Simulation summary

With r2SCAN+U, we obtain for Rb2MnU3O11 in R-3c a rms displacement at 298 K (O, c) of 0.097 Å and a rms displacement at 298 K (O, perpendicular to c) of 0.094 Å.

Calculations on CuCrHfS4 in Imma with r2SCAN yield a rms displacement at 298 K (Cu, a) of 0.103 Å, a rms displacement at 298 K (Cu, b) of 0.100 Å, a rms displacement at 298 K (Cu, c) of 0.104 Å, a rms displacement at 298 K (Cr, a) of 0.079 Å, a rms displacement at 298 K (Cr, b) of 0.076 Å and a rms displacement at 298 K (Cr, c) of 0.079 Å.